| Formula | Symmetry | Case | Theory | γ_surf [J m⁻²] |
|---|---|---|---|---|
| Mg2TaN3 (100) surface | Cmc21, no. 36 | 10.1 Å film | DFT-PBEsol | 1.27 |